Calculated properties

According to DFT (PBEsol), Pt on the Pb site (Pt_Pb) in orthorhombic PbO2 (#62) (substitution level 1/8) (remark: doubtful: the average over energy may be far from the value at the Fermi level itself, and can even change the other way) has a mean density of states in a window of roughly ±0.4 eV centred on EF of 0.266 states/eV per atom.
According to r2SCAN meta-GGA, Zr5NbB5 (C2/m) has a ΔEf of -0.51 eV atom⁻¹.